Calculated properties

Task: estimate the r2SCAN+rVV10 result for the removal of one surface atom as SiBr3(g) on initially unpassivated silicon (111), 2×2 adatom model with rest atoms, after adsorbing 10.4 bromine atoms per nm² (1.53 nm^2 surface supercell) (remark: not checked against measurements; a rebuilt layer, which a real surface needn't reach; an upper bound).
Answer: energy cost of removal at the easiest site found, with any ligands abstracted from the surface 1.97 eV

Task: estimate the r2SCAN+rVV10 result for the removal of one surface atom as HfF(g) on F-adsorbed HfN(100) (θ = 7.4 F/nm², initially adsorbate-free surface) (0.81 nm^2 surface supercell) (remark: not checked against measurements; an upper bound; r2SCAN+rVV10's magnetism here may be an artefact).
Answer: energy cost of removal at the easiest site found, with any ligands abstracted from the surface 7.33 eV

Q: What does RPBE//r2SCAN+rVV10 give for the removal of one surface atom as SiO(g) on 4H-SiC(000-1), with one H on each top C atom, after adsorbing 1.0 O per nm² (0.98 nm² cell) (remark: not checked against measurements; a rebuilt layer, which a real surface needn't reach; an upper bound; on the hexagonally stacked one of this polytype's two terraces)?
A: The energy cost of removal at the easiest site found, with any ligands abstracted from the surface is 6.95 eV.

Q: What does r2SCAN+rVV10 give for the removal of one surface atom as H2O(g) on HF/fluorinated anatase TiO2(001) at 6.2 HF per nm², with 4.7 terminal F per nm² (1.28 nm^2 surface supercell) (remark: not checked against measurements; a rebuilt layer, which a real surface needn't reach; an upper bound)?
A: The energy cost of removal at the easiest site found, with any ligands abstracted from the surface is 0.97 eV.

Q: What does r2SCAN+rVV10 give for the removal of one surface atom as TiCl4(g) on tetragonal SrTiO3(001) surface with TiO2 termination, bare to begin with, plus 5.0 adsorbed HCl per nm² (1.21 nm^2 surface supercell) (remark: not checked against measurements; a rebuilt layer, which a real surface needn't reach; an upper bound)?
A: The energy cost of removal at the easiest site found, with any ligands abstracted from the surface is 5.79 eV.

Task: estimate the rev-vdW-DF2//r2SCAN+rVV10 result for the removal of one surface atom as GaF3(g) on NH2/H-terminated GaN(10-10) (NH2 on every top Ga, H on every top N) with 4.1 NH2 nm⁻² exchanged for F (0.99 nm^2 surface supercell) (remark: not checked against measurements; an upper bound).
Answer: energy cost of removal at the easiest site found, with any ligands abstracted from the surface 6.83 eV

Q: What does RPBE//r2SCAN+rVV10 give for the removal of one surface atom as Rh(g) on initially bare Rh(100), after adsorbing 10.5 H per nm² (1.15 nm² cell) (remark: not checked against measurements; an upper bound; r2SCAN+rVV10's magnetism here may be an artefact)?
A: The energy cost of removal at the easiest site found, with any ligands abstracted from the surface is 5.47 eV.

Task: estimate the HSE06//r2SCAN+rVV10 result for the removal of one surface atom as SiO(g) on O-covered buckled-dimer Si0.5Ge0.5(100)-p(2×2) (1.6 O per nm², starting from the bare surface) (1.23 nm^2 surface supercell) (remark: not checked against measurements; a rebuilt layer, which a real surface needn't reach; an upper bound; one random arrangement of the alloy).
Answer: energy cost of removal at the easiest site found, with any ligands abstracted from the surface 4.19 eV

Q: What does r2SCAN+rVV10 give for the removal of one surface atom as Ag(g) on clean Ag(100) surface after uptake of 3.0 F atoms/nm² (1.33 nm^2 surface supercell) (remark: not checked against measurements; an upper bound)?
A: The energy cost of removal at the easiest site found, with any ligands abstracted from the surface is 3.60 eV.

Task: estimate the RPBE//r2SCAN+rVV10 result for the removal of one surface atom as ZrF(g) on F-adsorbed ZrN(100) (θ = 2.4 F/nm², initially adsorbate-free surface) (0.84 nm^2 surface supercell) (remark: not checked against measurements; an upper bound).
Answer: energy cost of removal at the easiest site found, with any ligands abstracted from the surface 7.32 eV

Task: estimate the rev-vdW-DF2//r2SCAN+rVV10 result for the removal of one surface atom as H2O(g) on initially bare amorphous InGaZnO4 surface at an adsorbed HCl coverage of 12.0 nm⁻² (1.16 nm^2 surface supercell) (remark: not checked against measurements; a rebuilt layer, which a real surface needn't reach; an upper bound; one patch of a glass that a learned potential made).
Answer: energy cost of removal at the easiest site found, with any ligands abstracted from the surface 0.98 eV

Task: estimate the RPBE//r2SCAN+rVV10 result for the removal of one surface atom as IrO3(g) on initially bare Ir(111), after adsorbing 3.9 O per nm² (0.76 nm² cell) (remark: not checked against measurements; an upper bound).
Answer: energy cost of removal at the easiest site found, with any ligands abstracted from the surface 4.62 eV